First-principles data

Calculations on Zn₂SnO₄ (P₄₁₂₂) with 6.25% of the Sn atoms replaced by Ce (7.7×10²⁰ cm⁻³) (neutral dopants in a periodic supercell, undoped r2SCAN lattice parameters, without SOC) with LAK on r2SCAN geometries (remark: not checked against measurements; other states lie between the host-like edges) yield a theoretical energy gap between the highest occupied and lowest unoccupied bands of the doped cell on the k-point mesh of 2.265 eV.
Calculations on the reaction Ru(chd)* → Ru(cyclo[CH2CHCHCHCHCH])* + H* on Al/Ru-terminated RuAl(110) (chd: 1,3-cyclohexadiene) with rev-vdW-DF2 (remark: this method puts whole depositions too far uphill; an adsorbate's ring lies on the surface, and has nearly left its metal) yield a reaction energy relative to isolated adsorbed species, without coadsorbate interactions of -0.61 eV.
Calculations on one impact of a neutral 75 eV Ar atom on fluorinated (1̄11)-oriented surface of monoclinic-phase HfO₂ with fluorine at 18.3 atoms per square nanometre (vertical incidence, aimed 0.1 Å from the highest Hf, line passing 0.54 Å from an F at z = +1.8 Å and 0.10 Å from an Hf at z = 0 (z up from the top), slab 0 K) with PBEsol on r2SCAN geometries (remark: not checked against measurements; one trajectory, not a mean) yield a net energy change of the relaxed slab plus any departed species at rest, relative to the pristine slab and the free projectile of 7.79 eV.
With HSE06+D3(BJ), we obtain for interstitial O near the interface of amorphous HfO2 on monolayer WSe2 (6.8 Å into the amorphous HfO2 from interface 2, bonded to 3 Hf at charge 0, bonded to 3 Hf at charge -2) (remark: one site in one model; the defect moves or rebonds away from this site) a net magnetic moment (spin only) in charge state 0 of 0.00 Bohr magnetons, a shortest bond length of the O atom, to Hf, charge state 0 of 1.967 Å and a Q(O) from IAO analysis, charge state 0 of -0.81 e.
Calculations on a single Sn atom adsorbed at a close-packed step of Cu(100) with transition-state theory on r2SCAN+rVV10 (remark: this method missed its lab check on barriers) yield a ledge-diffusion hop rate per path along the step bottom at 25 °C of 2.5e+08 s⁻¹, a ledge-diffusion hop rate per path along the step bottom at 100 °C of 1.5e+09 s⁻¹, a ledge-diffusion hop rate per path along the step bottom at 250 °C of 1.2e+10 s⁻¹ and a ledge-diffusion hop rate per path along the step bottom at 400 °C of 3.6e+10 s⁻¹.
With PBEsol, we obtain for substitutional Mn on the Sc site at the Al₃Sc(111)/Ru(0001) coincidence interface (A = 0.87 nm² per solute, coincidence lattice of 3:13 surface meshes, azimuthal rotation 16.1°, Ru strained by 2.7% and 2.7%) (remark: the same calculation in r2SCAN missed its lab check; an idealized interface, with no sites tried inside the Ru; the conductor would break within itself first) a Δ(2γ_int) per solute atom in the Rice-Wang model, solute on the Ru fracture surface (negative = embrittling) of 1.88 eV.
With HSE06, we obtain for substitutional iridium on the silicon site in 4H-silicon carbide (space group P6₃mc) (4H polytype, charge 0, spin 1/2, on the hexagonal site of Si, about Cs symmetry, nucleus: Ir with 4 C at 1.99 to 2.05 Å, part of the defect and with the most spin) (remark: transition-metal guests' couplings missed their lab check; much of the isotropic part may be the PAW potential's error; the PAW potential made test molecules' isotropic parts too large; the orbital term is left out, and may be large; the isotropic part lacks core polarization; in a test radical the isotropic part was over 25% off the all-electron value) an iridium-193 hyperfine tensor eigenvalue closest to zero of 21.4 MHz, a principal ¹⁹³Ir hyperfine coupling constant (second largest in magnitude) of -56.9 MHz and a principal ¹⁹³Ir hyperfine coupling constant (largest in magnitude) of -67.4 MHz.
Calculations on the gas-phase dissociative electron attachment e⁻ + V(SMe)4 → V(SMe)3 + SMe⁻ with ωB97M-V//ωB97X-D3(BJ) (remark: not checked against measurements; far from the other functionals) yield a thermochemical onset at 0 K of 0.53 eV.
Calculations on a C atom (in C9H17N2Zr; bonded to 3 H and N; one of 4 alike) of the adsorbed product of the step ZrCp(NMe2)3 → Zr(C5H5)(NMe2)2* + NMe2* on clean TiN(100) (at a coverage of 0.86/nm²) with PBEsol ΔSCF on r2SCAN+rVV10 geometries (remark: not checked against measurements; the program warned about the relaxation's electronic state; the product may have lower forms; the hole is probably overscreened in this small cell) yield a C 1s binding energy plus the adsorbate-free surface's work function, minus the 1s binding energy of C bonded to 3 H and N in gas-phase ZrCp(NMe2)3 of -1.62 eV.
Calculations on SnO2 (P42/mnm) with V on 4.17% of the Sn sites (1.1×10²¹ cm⁻³) (periodic array of neutral dopants, at the undoped r2SCAN lattice, no spin-orbit coupling) with LAK on r2SCAN geometries (remark: not checked against measurements) yield an electron–dopant scattering potential (rms matrix element × cell volume) for states 0.65 Å⁻¹ apart and 1.50 eV from the band edge of 42 eV Å³.
With RPBE ΔSCF on r2SCAN+rVV10 geometries, we obtain for a C atom (bonded to 2 H and 2 C; one of 2 alike) of intact adsorbed (1,3-cyclohexadiene)(methylcyclopentadienyl)iridium on Ir(111)-(2×2) with 0.25 ML of O in fcc sites (at a coverage of 0.98/nm²) (remark: not checked against measurements; partly dissociated, with a bond stretched by over 18%; a bond of the surface opens) a core-level C 1s binding-energy shift (relative to C bonded to 2 H and 2 C in gaseous Ir(MeCp)(chd), after adding the adsorbate-free surface's work function) of 0.60 eV.
With ωB97M-V/SMD//B3LYP-D4, we obtain for the second transition state in the aqueous cleavage of the Si-O bond of Si(OSiH3)(CH3)2-OSiH3 (a cluster model of a low-k organosilicate) by H3PO4 with H3O⁺ (3 further explicit waters, etchant at 1 mol/L, its parts already together, associative path; at this point: Si-O breaks and H transfer) a Si-O Wiberg bond order (bond to the leaving group) of 0.21, an intrinsic atomic orbital (IAO) charge on the Si center of 1.66 e and a net atomic charge of the leaving O from IAO population analysis of -0.86 e.
With rev-vdW-DF2, we obtain for AlH(CH3) adsorbed on Al/Ni-terminated NiAl(110) precovered with 3.2 CH2CHCH2 per nm² (0.94 nm² cell) a net charge of the adsorbed species by Bader analysis of 0.53 e, an adsorbate-induced work function change of 0.02 eV and a maximum harmonic vibrational wavenumber of the adsorbate of 3005 cm⁻¹.
With RPBE on rescaled r2SCAN geometries, we obtain for chlorine in an interstitial position in vanadium aluminum carbide (space group P6₃/mmc) (p(HCl) = p(H₂) = 1 bar, assuming no compound formation) (remark: not checked against measurements) a log10 of the equilibrium concentration of dissolved Cl in atoms per host atom at 100 °C of -64.7, a log10 of the equilibrium concentration of dissolved Cl in atoms per host atom at 400 °C of -38.5 and a log10 of the equilibrium concentration of dissolved Cl in atoms per host atom at 800 °C of -26.3.
With HSE06, we obtain for substitutional nitrogen on the oxygen site neighboring substitutional fluorine on the oxygen site in zircon-type ZrSiO₄ (minimum-energy configuration at every charge state) (remark: not checked against measurements) a ΔE_f (q = 0) at a hydrostatic volume change ΔV/V_0 = -1.5% of 68 meV, a ΔE_f (q = 0) at a hydrostatic volume change ΔV/V_0 = +1.5% of -69 meV, a change in defect formation energy at -2% biaxial strain in the (001) plane for charge state 0 of 101 meV, a change in defect formation energy at +2% biaxial strain in the (001) plane for charge state 0 of -102 meV, a formation energy at -1% strain under [100] uniaxial stress relative to the unstrained crystal, charge state 0, energetically most favourable orientation of -1 meV and a formation energy at +1% strain under [100] uniaxial stress relative to the unstrained crystal, charge state 0, energetically most favourable orientation of -50 meV.
With r2SCAN, we obtain for a Zn atom (bonded to 4 O; 3.07 Å from the defect) at an O vacancy (charge 0; the missing O was bonded to 2 Ga and 1 Zn; nearest metals Zn at 1.5 Å, Ga at 1.8 Å, Ga at 2.1 Å, Zn at 3.1 Å and Zn at 3.3 Å) in amorphous phase of In-Ga-Zn-O with 1:1:2 cation stoichiometry (remark: such values missed their lab check; a learned potential made the glass; includes a lasting rearrangement of the glass) a ⁶⁷Zn quadrupole coupling constant (C_Q) of -17.1 MHz and an EFG asymmetry parameter η of 0.47.